DFT results

r2SCAN gives Cs$_2$SeO$_3$ in Pnma, No. 62 a formation energy of -1.59 eV per atom.
r2SCAN+rVV10 predicts that Cs2LiFe(CN)6 in Fm-3m has a formation energy of -0.21 eV per atom.
HSE06 gives kononovite (NaMg(SO$_4$)F) a formation energy of -2.29 eV per atom.
r2SCAN gives FePdF$_5$ in P2$_1$/c, No. 14 a formation energy of -2.07 eV per atom.
HSEsol gives orthorhombic GeTe a formation energy of -0.05 eV per atom. When GeTe (R3m) is measured, the formation enthalpy is -7.8 kcal/mol (298 K).
r2SCAN predicts that RbBiCu$_2$F$_8$ in I422, No. 97 has a formation energy of -2.29 eV per atom.
r2SCAN+rVV10 gives MoOCl$_3$ in P4$_2$nm, No. 102 a formation energy of -1.45 eV per atom. When MoOCl3 (phase not stated) is measured, the formation enthalpy is -623.08 kJ/mol.
PBE predicts that Na$_2$CO$_2$I$_2$ in C2/m, No. 12 has a formation energy of -1.28 eV per atom.
r2SCAN+rVV10 gives EuMgPBr in R-3m, No. 166 a formation energy of -1.57 eV per atom.
PBE gives Cs$_2$AgAu in R-3m, No. 166 a formation energy of -0.11 eV per atom.
HSE06 predicts that CdInGaTe$_4$ in I-4, No. 82 has a formation energy of -0.49 eV per atom.
r2SCAN gives Li$_4$SiO$_4$ in P-42$_1$c, No. 114 a formation energy of -2.49 eV per atom. When Li4SiO4 (P21/m) is measured, the formation enthalpy is -552.5 kcal/mol (298 K, crystalline, from the elements).